1. YTi2InC [P4/mmm]: r²SCAN crystallographic density Dx 5.785 g cm⁻³, mean nearest-neighbor separation 2.387 Å, lattice constant a 4.326 Å, cell parameter along the c axis 4.778 Å, average distance from the Y site to its 2 nearest neighbors 2.389 Å
2. KLi2As [R3m]: PBEsol crystallographic density Dx 2.124 g cm⁻³, mean nearest-neighbor separation 2.693 Å, lattice constant a 4.448 Å, cell parameter along the c axis 17.51 Å, average distance from the As site to its 6 nearest neighbors 2.594 Å
3. La2AgCd3 [P-6m2]: PBEsol crystallographic density Dx 8.144 g cm⁻³, mean nearest-neighbor separation 2.996 Å, lattice constant a 5.007 Å, cell parameter along the c axis 6.790 Å, average distance from the Cd site to its first coordination shell 3.170 Å
4. YSc3Hf4Ag4 [Cm]: r²SCAN crystallographic density Dx 8.898 g cm⁻³, mean nearest-neighbor separation 2.993 Å, lattice constant a 6.520 Å, lattice constant b 9.914 Å, cell parameter along the c axis 8.074 Å, β (conventional cell) 101.7 degrees
5. Ti3Al (trititanium aluminide) [I4/mmm]: r²SCAN crystallographic density Dx 4.257 g cm⁻³, mean nearest-neighbor separation 2.799 Å, lattice constant a 3.959 Å, cell parameter along the c axis 8.492 Å, average distance from the Al site to its 12 nearest neighbors 2.868 Å [measured: Ti3Al (P63/mmc): density 4.2 g/cm³]
6. Cu3Ag [I4/mmm]: r²SCAN crystallographic density Dx 9.578 g cm⁻³, mean nearest-neighbor separation 2.634 Å, lattice constant a 3.725 Å, cell parameter along the c axis 7.460 Å, average distance from the Ag site to its 12 nearest neighbors 2.635 Å
7. Ca4Po3Te [Pm-3m], (001)-plane biaxial strain: +3.6%: r²SCAN crystallographic density Dx 5.216 g cm⁻³, mean nearest-neighbor separation 3.212 Å, minimum distance from Ca to its nearest neighbors 3.212 Å, maximum distance from Ca to its first-shell neighbors 3.367 Å, strain perpendicular to the (001) plane -1.158 %
8. cubic cadmium selenide [F-43m], uniaxially strained by +1% along [110]: r²SCAN crystallographic density Dx 5.482 g cm⁻³, mean nearest-neighbor separation 2.659 Å, minimum distance from Cd to its nearest neighbors 2.659 Å, maximum distance from Cd to its first-shell neighbors 2.662 Å, mean transverse strain ε_trans -0.366 % [measured: unstrained CdSe (zinc blende, F-43m): density 5.66 g/cm³]